Simulation summary

Compound, Space group, System, Method, Remark, Result
cubic OsAl, Pm3̄m, "free-standing [100] NW (diameter 0.83 nm), 12-atom Al₆Os₆ repeat unit, axial transport at 300 K", PBEsol + non-self-consistent spin-orbit coupling on rescaled r²SCAN geometries, "not checked against measurements; functionals differ widely on its moments; its moments gain little, and may vanish with more k-points", ballistic conductance (Fermi level shifted by -0.2 eV) 7.78 G₀; ballistic conductance (Fermi level shifted by -0.1 eV) 8.45 G₀; ballistic conductance (Fermi level shifted by +0.1 eV) 7.84 G₀; ballistic conductance (Fermi level shifted by +0.2 eV) 6.26 G₀
hexagonal rhenium, P6₃/mmc, "free-standing [21̄1̄0] NW (diameter 0.74 nm), 8 atoms per unit cell, T = 300 K, transport along the wire axis", RPBE on rescaled r²SCAN geometries, not checked against measurements; partly reconstructed from the ideal cut, ballistic conductance (Fermi level shifted by -0.2 eV) 7.64 G₀; ballistic conductance (Fermi level shifted by -0.1 eV) 6.58 G₀; ballistic conductance (Fermi level shifted by +0.1 eV) 7.09 G₀; ballistic conductance (Fermi level shifted by +0.2 eV) 7.45 G₀
cubic platinum dialuminide, Fm3̄m, "free-standing [110] NW (diameter 1.14 nm), 25-atom Al₁₆Pt₉ repeat unit, axial transport at 300 K", DFT-r2SCAN, not checked against measurements, ballistic conductance 8.48 G₀; ballistic conductance per cross-sectional area 0.641 ×10¹⁵ S/m²; ratio to the bulk's ballistic conductance per area 0.720; ratio to the bulk's conductivity (at the same constant relaxation time) 0.414
tetragonal Al₃Hf, I4/mmm, "free-standing [110] NW (diameter 0.97 nm), D0_22, 24-atom repeat unit (Al₁₈Hf₆), T = 300 K, axial transport", PBEsol + non-self-consistent spin-orbit coupling on rescaled r²SCAN geometries, not checked against measurements, ballistic conductance 3.74 G₀; ballistic conductance per cross-sectional area 0.395 ×10¹⁵ S/m²; ratio to the bulk's ballistic conductance per area 0.865; ratio to the bulk's conductivity (at the same constant relaxation time) 0.322
tetragonal Os₂Al₃, I4/mmm, "free-standing [110] NW (diameter 0.44 nm), 5-atom Al₃Os₂ repeat unit, axial transport at 300 K", RPBE on rescaled r²SCAN geometries, not checked against measurements; partly reconstructed from the ideal cut, ballistic conductance (Fermi level shifted by -0.2 eV) 1.94 G₀; ballistic conductance (Fermi level shifted by -0.1 eV) 1.87 G₀; ballistic conductance (Fermi level shifted by +0.1 eV) 2.32 G₀; ballistic conductance (Fermi level shifted by +0.2 eV) 2.41 G₀
tetragonal tantalum phosphide, I4₁md, "free-standing [110] NW (diameter 1.57 nm), 58-atom Ta₂₉P₂₉ repeat unit, axial transport at 300 K", DFT-r2SCAN, "not checked against measurements; partly reconstructed from the ideal cut; magnetic here, unlike the bulk, perhaps spuriously; another spin state competes", ballistic conductance (Fermi level shifted by -0.2 eV) 4.38 G₀; ballistic conductance (Fermi level shifted by -0.1 eV) 3.93 G₀; ballistic conductance (Fermi level shifted by +0.1 eV) 5.29 G₀; ballistic conductance (Fermi level shifted by +0.2 eV) 5.90 G₀
Ni2Al3, P-3m1, "free-standing 1.06 nm diameter [0001] nanowire, 32 atoms per repeat, as Al19Ni13, 300 K, current along the wire", DFT-r2SCAN, not checked against measurements, ballistic conductance (Fermi level shifted by -0.2 eV) 7.37 G₀; ballistic conductance (Fermi level shifted by -0.1 eV) 6.98 G₀; ballistic conductance (Fermi level shifted by +0.1 eV) 7.94 G₀; ballistic conductance (Fermi level shifted by +0.2 eV) 6.62 G₀
cubic iridium, Fm3̄m, "free-standing [110] NW (diameter 2.15 nm), 69 atoms per unit cell, T = 300 K, transport along the wire axis", RPBE on rescaled r²SCAN geometries, not checked against measurements, ballistic conductance (Fermi level shifted by -0.2 eV) 69.3 G₀; ballistic conductance (Fermi level shifted by -0.1 eV) 72.7 G₀; ballistic conductance (Fermi level shifted by +0.1 eV) 67.0 G₀; ballistic conductance (Fermi level shifted by +0.2 eV) 67.8 G₀
tetragonal zirconium trialuminide, I4/mmm, "free-standing [100] NW (diameter 0.94 nm), Strukturbericht D0₂₃, 16 atoms per translational repeat, stoichiometry Al₁₂Zr₄, at 300 K, longitudinal current", PBEsol + non-self-consistent spin-orbit coupling on rescaled r²SCAN geometries, "not checked against measurements; its moments gain little, and may vanish with more k-points; run without spin, though it may be magnetic", ballistic conductance (Fermi level shifted by -0.2 eV) 4.29 G₀; ballistic conductance (Fermi level shifted by -0.1 eV) 3.47 G₀; ballistic conductance (Fermi level shifted by +0.1 eV) 5.75 G₀; ballistic conductance (Fermi level shifted by +0.2 eV) 4.76 G₀
tetragonal tungsten disilicide, I4/mmm, "free-standing [100] NW (diameter 2.04 nm), 78-atom W₂₆Si₅₂ repeat unit, axial transport at 300 K", DFT-r2SCAN, "not checked against measurements; magnetic here, unlike the bulk, perhaps spuriously; functionals differ widely on its moments; its moments gain little, and may vanish with more k-points", ballistic conductance 14.1 G₀; ballistic conductance per cross-sectional area 0.334 ×10¹⁵ S/m²; ratio to the bulk's ballistic conductance per area 2.60; ratio to the bulk's conductivity (at the same constant relaxation time) 1.02; share of the ballistic conductance in the majority spin channel 44 %
hexagonal titanium, P6₃/mmc, "free-standing [101̄0] NW (diameter 1.02 nm), 24 atoms per unit cell, T = 300 K, transport along the wire axis", PBEsol on rescaled r²SCAN geometries, not checked against measurements, ballistic conductance (Fermi level shifted by -0.2 eV) 4.31 G₀; ballistic conductance (Fermi level shifted by -0.1 eV) 5.56 G₀; ballistic conductance (Fermi level shifted by +0.1 eV) 4.19 G₀; ballistic conductance (Fermi level shifted by +0.2 eV) 3.76 G₀
ZrSi2, Cmcm, "free-standing 0.93 nm diameter [100] nanowire, 15 atoms per repeat, as Zr5Si10, 300 K, current along the wire", PBEsol on rescaled r²SCAN geometries, "not checked against measurements; partly reconstructed from the ideal cut; its moments gain little, and may vanish with more k-points", ballistic conductance 2.46 G₀; ballistic conductance per cross-sectional area 0.284 ×10¹⁵ S/m²; ratio to the bulk's ballistic conductance per area 0.836; ratio to the bulk's conductivity (at the same constant relaxation time) 0.438; share of the ballistic conductance in the majority spin channel 59 %